First-principles data

| crystal | space group | system | method | remark | result | observed |
|---|---|---|---|---|---|---|
| anti-CdCl2-type cesium monoxide(11-20) surface | R-3m, No. 166 | 10.3 Å thick film | HSE06@PBE | - | calculated band gap 2.06 eV | bulk Cs2O (R-3m): band gap 2.0 eV |
| orthorhombic Pb2HfTiO6 | Amm2, No. 38 | Nb-on-Hf substitution, site fraction 1/4 | PBE+U | doubtful | net spin moment of the cell 1 μB; largest spin moment on one atom 0.250 μB | - |
| trigonal SnSiC2 | P3m1, No. 156 | neutral Sn-on-Si antisite (site 3 of 3), 36-site supercell, all Δμ = 0 relative to the elemental phases | GGA-PBEsol | - | defect formation energy 1.43 eV | - |
| InSb | - | (110) film, about 9 Å thick, with N for the outermost Sb | r2SCAN meta-GGA | - | work function 4.61 eV | - |
| tetragonal gallium orthotantalate (GaTaO4) | I4_1/amd, No. 141 | (110) slab, 4.5 Å thick film | optB88-vdW | - | electron affinity 5.66 eV | - |
| trigonal CdGe2SiTe5 | P3m1, No. 156 | Li-on-Cd substitution, site fraction 1/4 | rev-vdW-DF2 | - | density of states within about 0.4 eV of the Fermi level 0.536 states/eV per atom | - |
| orthorhombic CrTiHfN3(010) surface | Imm2, No. 44 | 8.6 Å thick film | HSE03 | doubtful | calculated band gap 0.00 eV | - |
| monoclinic Li4SiGeO6 | Cm, No. 8 | - | GGA-PBEsol | - | static permittivity 6.5 | - |